Calculated properties

compound, symmetry, case, theory, calculated band gap [eV]
SrMgZrPt2, "I-4m2, #119", with the lattice vectors of SrMgTiPt2, HSE12s, 0.00
Sc3GaN, "P63/mmc, #194", -, HSE06, 0.00
Ca3SnF2, Cmcm, -, WC, 0.99
Sc4In2O, "I4/mmm, #139", -, HSE06, 0.00
Lu3TaN4, Cmmm, -, r2SCAN, 0.00
Nb2RuAl3, "R-3m, #166", -, HSE06, 0.00
SrCaNBr, "R-3m, #166", -, DD-r2SCANH, 4.02
ordered Rb3TeSe0.5S0.5, "P3, #143", -, r2SCAN, 1.75
Ca6Se3O2, "C2/m, #12", -, GW (G₀W₀@HSE06), 1.43
ZrSn2S4Se2, "P3m1, #156", -1.5% uniaxial deformation along [11-20], HSE06+D3(BJ), 1.02
Zr2PdBi3, "P-4m2, #115", -, HSE06, 0.00
K3RbBeAs2, R3m, -, HSE06, 1.53